With G0W0 with the Bethe-Salpeter equation (from r2SCAN), we obtain for CaTi2SnO6 in Pmc2_1, #26 an energy of the lowest-lying direct excitonic state at the G₀W₀+BSE level of 2.95 eV and a calculated electron–hole binding energy counted in the optical gap E_opt of 0.32 eV.
Calculations on LaAgTi2O6 in R32, #155 with G0W0 with the Bethe-Salpeter equation (from r2SCAN) yield an energy of the lowest-lying direct excitonic state at the G₀W₀+BSE level of 3.08 eV and a calculated electron–hole binding energy counted in the optical gap E_opt of 0.25 eV.
With G0W0 with the Bethe-Salpeter equation (from r2SCAN), we obtain for NaBr2Cl in Pnma, #62 an energy of the lowest-lying direct excitonic state at the G₀W₀+BSE level of 2.44 eV and an E_b (lowest singlet exciton, G0W0 QP levels) of 1.13 eV.
With G0W0 with the Bethe-Salpeter equation (from r2SCAN), we obtain for K2MgH4 in I4/mmm, #139 an energy of the lowest-lying direct excitonic state at the G₀W₀+BSE level of 5.69 eV and a calculated electron–hole binding energy counted in the optical gap E_opt of 0.83 eV.
Calculations on Ga2AlP3 in P6_3mc, #186 with G0W0 with the Wannier-Mott model (from r2SCAN) (remark: with the binding by the Wannier-Mott model) yield an energy of the lowest-lying direct excitonic state at the G₀W₀+BSE level of 2.79 eV.
Calculations on SbAsO4 in P2_1/m, #11 with G0W0 with the Bethe-Salpeter equation (from r2SCAN) yield an energy of the lowest-lying direct excitonic state at the G₀W₀+BSE level of 5.19 eV and a calculated electron–hole binding energy counted in the optical gap E_opt of 0.69 eV.
With G0W0 with the Bethe-Salpeter equation (from r2SCAN), we obtain for RhTa13O34 in P-1, #2 an energy of the lowest-lying direct excitonic state at the G₀W₀+BSE level of 1.87 eV and an E_b (lowest singlet exciton, G0W0 QP levels) of 1.38 eV.
With G0W0 with the Bethe-Salpeter equation (from r2SCAN), we obtain for Ca2Hf5O12 in P-1, #2 an energy of the lowest-lying direct excitonic state at the G₀W₀+BSE level of 6.01 eV and a calculated electron–hole binding energy counted in the optical gap E_opt of 0.80 eV.
Calculations on Lu2O3 (lutetium oxide) in Pbcn, #60 with G0W0 with the Bethe-Salpeter equation (from r2SCAN) yield an energy of the lowest-lying direct excitonic state at the G₀W₀+BSE level of 6.13 eV and a calculated electron–hole binding energy counted in the optical gap E_opt of 0.34 eV.
With G0W0 with the Bethe-Salpeter equation (from r2SCAN), we obtain for molybdenum trioxide-II in P2_1/m, #11 an energy of the lowest-lying direct excitonic state at the G₀W₀+BSE level of 3.47 eV and an E_b (lowest singlet exciton, G0W0 QP levels) of 0.87 eV.
With G0W0 with the Wannier-Mott model (from r2SCAN), we obtain for MoB2S4 in P3m1, #156 (remark: with the binding by the Wannier-Mott model) an energy of the lowest-lying direct excitonic state at the G₀W₀+BSE level of 2.30 eV.